With r²SCAN+rVV10, we obtain for a cluster of 6 Ir atoms on α-cristobalite SiO2(101) terminated by 2.4 OSi(CH3)3 and 2.4 OH groups per square nanometer (lowest in energy among the flat-lying isomers) (remark: may include a change of the surface itself; an atom lies within the surface; the program warned about an electronic state; the flat form isn't level) a shortest Ir-Ir distance within the cluster of 2.33 Å, a shortest distance to a surface H atom of 1.94 Å, a net Bader charge on the cluster of -0.04 e, a net Hirshfeld spin moment on the cluster of 0.0 μB and an adhesion energy against the free cluster frozen in this shape (positive if bound) of 2.68 eV.

Calculations on an O atom (neighbours Ga at 1.87 Å (which has 5 O), Zn at 1.92 Å (5 O), Ga at 1.93 Å (5 O)) in amorphous InGaZnO4 with a low mass density of 5.53 g cm⁻³ (sample 2, generated by quenching, no defect introduced, smeared by 1 eV, energy axis anchored to the peak position measured for ZnO) with r²SCAN with half a core hole (remark: such values missed their lab check; a learned potential made the glass) yield an onset of the O K-edge absorption (where the cross-section reaches 0.25 Mb) of 532.44 eV, a centroid of the O K-edge absorption (over 528 to 548 eV) of 539.17 eV, a peak energy of the O K-edge absorption (1st of 3 peaks) of 534.7 eV, a peak energy of the O K-edge absorption (2nd of 3 peaks) of 539.2 eV and a peak energy of the O K-edge absorption (3rd of 3 peaks) of 545.3 eV.

With RPBE//r²SCAN+rVV10, we obtain for the reaction Ti* + 4 F* + Hacac(g) → Ti vacancy + TiF3(acac)(g) + HF(g) at a top Ti atom (originally bonded to 4 O and 2 F) on fluorinated anatase TiO2(101) at 10.3 F/nm² (1.16 nm² supercell) (remark: r2SCAN+rVV10 missed its lab check on which materials etch) an overall reaction energy per atom removed of 1.49 eV.

Calculations on an O atom (bonded to 3 In and 1 Zn; 2.43 Å from the defect) at interstitial H (charge -1; as H on metal; nearest metals In at 1.8 Å, In at 2.0 Å, In at 2.8 Å, In at 3.0 Å and In at 3.4 Å) in amorphous In-Ga-Zn oxide (In:Ga:Zn = 3:1:2) with LAK on r²SCAN geometries (remark: such values missed their lab check; a learned potential made the glass; usually not the lowest form at this charge; includes a lasting rearrangement of the glass) yield a quadrupole coupling C_Q of ¹⁷O of -1.37 MHz.

With r²SCAN-D4//ωB97X-D3(BJ), we obtain for the AlCl3⁺ + NH3 + 2e⁻ channel in electron ionization of gas-phase AlCl3(NH3) (remark: not checked against measurements) a thermochemical threshold energy at 0 K of 12.72 eV.

With r²SCAN+rVV10, we obtain for a bilayer of PtSSe (S-Pt-Se from the bottom) on H-MoTe2 with its upper layer shifted 7/12 of the cell's long diagonal from AbA AcB stacking (sites lettered from the bottom, anions in capitals, strained to a common lattice, AbA BaC is at 1/3) (remark: not checked against measurements) an energy relative to AbA BaC stacking of 18.56 meV per unit cell, an interlayer spacing between the facing atomic planes of 3.258 Å and an electrostatic potential step (vacuum above minus below) of 379.1 mV.

With r²SCAN+rVV10, we obtain for a surface Cu atom (bonded to 12 Cu; 3.4 Å below the surface's top heavy atom; one of 16 alike) of Cu(100), with half a layer of Cl in fourfold hollows (c(2×2)) a shortest bond length Cu-Cu of 2.52 Å and a longest bond length Cu-Cu of 2.53 Å.

Calculations on a Ti_Hf-V_O pair in monoclinic HfO2 in P21/c (charge -1, spin 1/2, on the O site with 3 Hf at a mean 2.08 Å, about C1 symmetry, nucleus: O with 2 Hf at 2.02 to 2.09 Å and 1 Ti at 2.04 Å, 2.04 Å from the atom with the most spin) with DD-PBE0 on HSE06 geometries (remark: the sign means little, as η is near 1) yield a quadrupole coupling eQVzz/h of ¹⁷O of 0.75 MHz.

With r²SCAN+rVV10, we obtain for a 4-layer stack of WS2 in AbA BcB CaC AcA stacking (sites lettered from the bottom, anions in capitals) a spacing between the facing atomic planes of layers 1 and 2 (from the bottom) of 3.129 Å, a spacing between the facing atomic planes of layers 2 and 3 (from the bottom) of 3.121 Å and a spacing between the facing atomic planes of layers 3 and 4 (from the bottom) of 3.137 Å.

With ωB97M-V//ωB97X-D3(BJ), we obtain for the gas-phase unimolecular decomposition of the CH3Br cation to CH2Br + H⁺ (remark: not checked against measurements) a dissociation energy at 0 K of 7.42 eV.

Calculations on In-doped rocksalt AlN with 16.7% of the cation sites substituted (σ = 0, single SQS configuration, Al40In8N48) with r²SCAN+rVV10 yield a volume per cation site of 18.02 Å³.

With r²SCAN on r²SCAN+rVV10 geometries, we obtain for a C atom (in C4O4W; bonded to O and W; one of 2 alike) of the adsorbed product of the step W(CO)5* → W(CO)4* + CO* (earlier: W(CO)6 dissociates at its bond to CO) on adsorbate-free Ru(0001) (areal coverage of 0.99 per square nanometer) (remark: the product may have lower forms) a Bader charge of C (ground state) of 0.90 e, a Bader charge of C (with the core hole, counting its charge) of 0.25 e and an adsorbate's gain of Bader electrons with the core hole (which overstates the charge transfer) of 0.95.

Calculations on Si_Hf in hafnon (HfSiO4) (charge +2, spin 1, about C1 symmetry, nucleus: Hf with 8 O at 2.05 to 2.56 Å, 4.07 Å from the atom with the most spin) with r²SCAN on HSE06 geometries (remark: a lower, rearranged state exists) yield a net spin on the atom (in its Voronoi cell) of -0.011 electrons.

Calculations on the gas-phase dissociative electron attachment e⁻ + AlClI → AlI⁻ + Cl with ωB97M-V//ωB97X-D3(BJ) (remark: not checked against measurements) yield a thermochemical threshold energy at 0 K of 2.60 eV.

With CCSD(T)//PBE0-D3(BJ), we obtain for the gas-phase reaction SiCl3(NEtMe) → SiCl3(NHMe) + C2H4 (remark: not checked against measurements) an activation enthalpy at 298 K (one step) of 305.4 kJ/mol.

Calculations on the gas-phase reaction CrO2(OiPr)2 → CrO2(OiPr) + OiPr with CCSD(T)//PBE0-D3(BJ) (remark: not checked against measurements) yield a bond dissociation enthalpy at 298 K of 324.4 kJ/mol.

Calculations on CH3C(CH)OH(a) → CH3C(CH)O(a) + H(a) on RhAl(110)-Al/Rh with rev-vdW-DF2 yield a O-H distance in the transition state (breaking bond) of 1.21 Å, a magnitude of the transition state's imaginary frequency (rigid slab) of 1039 cm-1, a net Bader charge on the adsorbate in the transition state of -0.79 e and a zero-point correction to the forward barrier of -0.16 eV.

With HSE06 on r²SCAN+rVV10 geometries, we obtain for GaN in the flat-layer P6_3/mmc-type hexagonal structure (planarity imposed), 16.7% of cation sites occupied by B (film constrained in plane to the (0001) net of the wurtzite phase, equibiaxial strain -2%, alloy modeled by one Ga40B8N48 SQS) (remark: this method missed its lab check) a calculated band gap (counting any defect levels) of 3.34 eV.

With PBEsol on HSE06 geometries, we obtain for a P_Si-V_Si pair in 4H-SiC (4H polytype, charge -1, spin 1, on the hexagonal site of Si and the quasi-cubic site of Si, about Cs symmetry, nucleus: Si with 4 C at 1.82 to 1.90 Å, 1.82 Å from the atom with the most spin, mean of 2 alike) (remark: the isotropic part lacks core polarization) an isotropic ²⁹Si hyperfine coupling a of 10.7 MHz and an axial ²⁹Si hyperfine coupling b (A∥ = a + 2b) of 0.05 MHz.

Calculations on a single H2O inserted into amorphous In-Ga-Zn oxide (1:3:6 cation ratio) as an intact molecule or an OH pair (Fermi level at the conduction band minimum, against water vapour) with HSE06 (remark: a learned potential made the glass; not checked against measurements, and a related check on crystals missed; without dispersion) yield a standard deviation over sites beside voids of the formation energy (charge 0, as two hydroxyls) of 0.43 eV and a standard deviation over sites beside voids of the formation energy (charge 0, as a whole molecule) of 0.25 eV.

Calculations on the reaction HfCp(NMe2)3 → C11H22HfN3* + H* (by C-H scission; HfCp(NMe2)3 = (cyclopentadienyl)tris(dimethylamido)hafnium) at a full inhibitor layer of CF3COOH (bound by CF3COOH → C2OF3* + O* + ½ H2; 3.4 per nm²), less one molecule per cell, on clean tungsten (110) surface (1.48 nm² surface unit cell, gas-phase pressure of 10 Pa) with transition-state theory on optB88-vdW//r²SCAN+rVV10 (remark: not checked against measurements; a product has no bond to the surface, and might desorb; with estimated vibrations) yield a log10 of the reverse rate constant in s⁻¹ (250 °C) of 8.3.

Calculations on the reaction of adsorbed MoCl5 with adsorbed SiH3 to form adsorbed MoCl4 and SiH3Cl on Mo(321) with optB88-vdW//rev-vdW-DF2 (remark: this method puts whole depositions too far uphill) yield a reaction energy (each species adsorbed separately) of 0.55 eV.

With transition-state theory on rev-vdW-DF2//r²SCAN+rVV10 (no better than guessing on published processes), we obtain for the initial uptake of tetrakis(dimethylamido)titanium after the inhibitor (dimethylamino)trimethylsilane (100 Pa; a full layer wherever it stays) on bare Ru(0001) vs. a-TiO2 (4.1 OH/nm²) (p_precursor = 10 Pa) (remark: this method missed its lab check on sticking probabilities; first steps on ideal surfaces, not a film's selectivity; one patch of a glass that a learned potential made; the limits are for a further step that takes 1 s or no time; this approach missed its lab check on selectivity; uptake on Ru(0001) may be too high; uptake on TiO2 is rough) a lower limit of log10 of the uptake rate on Ru(0001) over that on TiO2 (150 °C) of 15.2, a lower limit of log10 of the uptake rate on Ru(0001) over that on TiO2 (250 °C) of 12.4, a lower limit of log10 of the uptake rate on Ru(0001) over that on TiO2 (350 °C) of 10.5, a upper limit of log10 of the uptake rate on Ru(0001) over that on TiO2 (150 °C) of 18.3, a upper limit of log10 of the uptake rate on Ru(0001) over that on TiO2 (250 °C) of 15.0 and a upper limit of log10 of the uptake rate on Ru(0001) over that on TiO2 (350 °C) of 12.7.

With ωB97M-V/C-PCM//B3LYP-D4, we obtain for the aqueous cleavage of the Si-Si bond of Si(SiH3)F2-SiH3 (a cluster model of silicon) by HF2⁻ with NH4⁺ (3 further explicit waters, etchant at 1 mol/L, its parts already together, an alternative to the lowest path found, associative path) (remark: this method missed its lab check; rough, as a constrained structure stands in for a saddle) a Gibbs energy barrier at 25 °C (largest rise from the reactants or any minimum reached first) of 76.2 kJ/mol.